DFT results

## Hg2SSe in P3m1, +2.4% biaxial strain in the (0001) plane
MACE-MPA-0 (machine-learned potential) results
remark: without LO-TO splitting
maximum zone-center phonon frequency (no LO-TO splitting): 213 1/cm